AlAgGeS4 (space group I-4) was studied in HSE06, where its calculated band-gap energy equals 3.15 eV.
Within HSE06, ZrHf2Se6 (space group P-3m1) is found to have a calculated band-gap energy of 1.07 eV.
Within HSE06, half-Heusler PtScSb is found to have a calculated band-gap energy of 0.96 eV.
Within HSE06, Pb2MgSe3 (space group Pnma) is found to have a calculated band-gap energy of 2.18 eV.